{"compound": "Fe2MoN3", "space_group": "P63/mmc", "method": "r2SCAN meta-GGA", "density [g/cm³]": 7.21, "energy above competing phases [meV/atom]": 69, "cohesive energy [eV/atom]": 5.14, "states at Fermi level [per eV per atom]": 0.48}
{"compound": "ZrSiSb", "space_group": "P4/nmm", "method": "r2SCAN meta-GGA", "density [g/cm³]": 6.55, "energy above competing phases [meV/atom]": 21, "cohesive energy [eV/atom]": 4.93, "states at Fermi level [per eV per atom]": 0.33}
{"compound": "NbRh₅", "space_group": "Cmmm", "method": "r2SCAN meta-GGA", "density [g/cm³]": 11.79, "energy above competing phases [meV/atom]": 12, "cohesive energy [eV/atom]": 5.98, "states at Fermi level [per eV per atom]": 0.73}
{"compound": "Sr₆Zn₂As₂Se₅", "space_group": "R-3m", "method": "r2SCAN+rVV10", "density [g/cm³]": 4.83, "energy above competing phases [meV/atom]": 11, "cohesive energy [eV/atom]": 4.16}
{"compound": "RbSnP", "space_group": "P6₃mc", "method": "r2SCAN meta-GGA", "density [g/cm³]": 4.13, "energy above competing phases [meV/atom]": -13, "cohesive energy [eV/atom]": 2.89}
{"compound": "C54 TiGe₂", "space_group": "Fddd", "observed": "density 6.69 g/cm³ (TiSi2 type, X-ray)", "method": "DFT-LDA", "density [g/cm³]": 7.09, "energy above competing phases [meV/atom]": -54, "states at Fermi level [per eV per atom]": 0.35}
{"compound": "CoNiPt", "space_group": "P2/m", "method": "r2SCAN meta-GGA", "density [g/cm³]": 13.81, "energy above competing phases [meV/atom]": 56, "cohesive energy [eV/atom]": 5.06, "states at Fermi level [per eV per atom]": 0.82}
{"compound": "RbAgF₄", "space_group": "I4/mcm", "method": "r2SCAN+rVV10", "density [g/cm³]": 4.26, "energy above competing phases [meV/atom]": 14, "cohesive energy [eV/atom]": 3.17}